Calculated properties

r2SCAN gives VRh3 (#59) a V 3d projected DOS at the Fermi level (states/eV per V atom) of 0.84 and a Rh 4d projected DOS at the Fermi level (states/eV per Rh atom) of 0.75.
r2SCAN+rVV10 gives SrCaAu2Bi2 (#164) a Sr 4d projected DOS at the Fermi level (states/eV per Sr atom) of 0.033, a Ca 3d projected DOS at the Fermi level (states/eV per Ca atom) of 0.049, an Au 5d projected DOS at the Fermi level (states/eV per Au atom) of 0.017, a Bi 6s projected DOS at the Fermi level (states/eV per Bi atom) of 0.010 and a Bi 6p projected DOS at the Fermi level (states/eV per Bi atom) of 0.071.
r2SCAN gives Y3Cu2Au4 (#12) an Y 4d projected DOS at the Fermi level (states/eV per Y atom) of 0.90, a Cu 3d projected DOS at the Fermi level (states/eV per Cu atom) of 0.077 and an Au 5d projected DOS at the Fermi level (states/eV per Au atom) of 0.060.
r2SCAN gives Ba5Si3 (#130) a Ba 5d projected DOS at the Fermi level (states/eV per Ba atom) of 0.28 and a Si 3p projected DOS at the Fermi level (states/eV per Si atom) of 0.33.
r2SCAN gives Ca2La2Rh3 (#166) a Ca 3d projected DOS at the Fermi level (states/eV per Ca atom) of 0.32, a La 5d projected DOS at the Fermi level (states/eV per La atom) of 0.47, a La 4f projected DOS at the Fermi level (states/eV per La atom) of 0.042 and a Rh 4d projected DOS at the Fermi level (states/eV per Rh atom) of 0.22.
r2SCAN predicts that YCoGe (#129) has an Y 4d projected DOS at the Fermi level (states/eV per Y atom) of 0.34, a Co 3d projected DOS at the Fermi level (states/eV per Co atom) of 0.37, a Ge 4s projected DOS at the Fermi level (states/eV per Ge atom) of 0.004 and a Ge 4p projected DOS at the Fermi level (states/eV per Ge atom) of 0.18.
r2SCAN predicts that ScZrAl2 (#51) has a Sc 3d projected DOS at the Fermi level (states/eV per Sc atom) of 0.81, a Zr 4d projected DOS at the Fermi level (states/eV per Zr atom) of 0.97 and an Al 3p projected DOS at the Fermi level (states/eV per Al atom) of 0.22.
r2SCAN predicts that TaRu3 (Imm2) has a Ta 5d projected DOS at the Fermi level (states/eV per Ta atom) of 0.40 and a Ru 4d projected DOS at the Fermi level (states/eV per Ru atom) of 0.58.